Calculations on a freestanding Hf0.5Zr0.5O2 membrane with (100) faces and 6 cation layers, derived from the centrosymmetric Pbcn polymorph (indexed with a = 4.9 Å, b = 5.7 Å, c = 5.2 Å, alternating Hf/Zr planes, -1.5% in-plane biaxial strain, unpassivated) with r2SCAN+rVV10 (remark: not checked against measurements; it may have no barrier to the lower form; only metastable) yield an average bond length of 2-fold coordinated O at the surface with the lower vacuum level of 1.97 Å, an average Bader charge Q_B of oxygen with 2 neighbouring cations at the face where the vacuum level is lower of -1.20 e, an average bond length of 3-fold coordinated O at the surface with the lower vacuum level of 2.18 Å, an average Bader charge Q_B of oxygen with 3 neighbouring cations at the face where the vacuum level is lower of -1.37 e, an average bond length of 4-fold coordinated O at the surface with the lower vacuum level of 2.29 Å and an average Bader charge Q_B of oxygen with 4 neighbouring cations at the face where the vacuum level is lower of -1.39 e.
Calculations on a slab model of the orthorhombic Pca21 HfO2 (110) surface (free-standing, 7 cation layers) (without surface passivation, polar axis along [001]) with r2SCAN+rVV10 (remark: not checked against measurements) yield a mean M–(μ_2-O) bond distance on the face with the higher vacuum energy level of 2.00 Å, an avg. O Bader charge (bound to 2 cations, higher-E_vac face) of -1.27 e, a mean M–(μ_3-O) bond distance on the face with the higher vacuum energy level of 2.15 Å and an avg. O Bader charge (bound to 3 cations, higher-E_vac face) of -1.32 e.
Calculations on a slab model of the orthorhombic Pca21 ZrO2 (111) surface (free-standing, 8 cation layers) (without surface passivation, polar axis along [001]) with r2SCAN+rVV10 (remark: not checked against measurements) yield an average M–O_2c bond length on the negative polar face of 2.00 Å, a Bader charge averaged over O atoms bound to 2 cations on the face with negative polarization charge of -1.25 e, an average M–O_3c bond length on the negative polar face of 2.15 Å, a Bader charge averaged over O atoms bound to 3 cations on the face with negative polarization charge of -1.34 e, an average M–O_4c bond length on the negative polar face of 2.21 Å and a Bader charge averaged over O atoms bound to 4 cations on the face with negative polarization charge of -1.34 e.